Simulation summary

Q: What does DFT-r2SCAN give for Bi at a substitutional site next to a H interstitial defect (Bi$_\text{Ge}$–H$_\text{i}$) in diamond-cubic Ge (experimental lattice constants, q = 0) (remark: such values missed their lab check; one k-point can split like atoms by about 0.3 eV)?
A: The initial-state Ge 2p BE shift vs. the perfect crystal (avg. of 3 atoms, 6.1 Å from defect center) is -0.13 eV.